Within DFT (r2SCAN), an O atom (bonded to 2 Ga and 1 Zn; 3.55 Å from the defect) at interstitial H (charge -1; as H on metal; nearest metals Zn at 1.6 Å, In at 1.9 Å, Zn at 2.9 Å, In at 3.1 Å and Ga at 3.2 Å) in InGaZnO4 quenched into the amorphous state at 270 K ps⁻¹ (remark: not checked against measurements; a learned potential made the glass; usually not the lowest form at this charge; without the cell's charged background, about 0.2 eV higher per unit of positive charge; with the core hole its sign may differ) is found to have an initial-state O 1s core-level binding energy shift relative to the O average in the defect-free film of -0.61 eV and an initial-state chemical shift of the O 1s XPS binding energy from the same atom's defect-free value of -0.17 eV.